First-principles data

oxygen vacancy near the a-Al2O3/a-In3GaZn2O8 interface, 2.2 Å into the a-Al2O3 from interface 1 by HISS (remark: one site in one model; shallow levels aren't counted; a nearby site is lower; a lower state of another sort isn't counted; a lower structure may be missing) => stable defect charge from VBM to CBM of amorphous In3GaZn2O8 2 e
V_O–H complex near the a-HfO2/a-In3GaZn2O8 interface, 2.9 Å into the a-In3GaZn2O8 from interface 1 by HSE06 (remark: one site in one model; shallow levels aren't counted; the passivant doesn't stay bonded at the defect; includes a wider rearrangement of the stack; its depth differs with its charge) => stable defect charge from VBM to CBM of amorphous In3GaZn2O8 3 e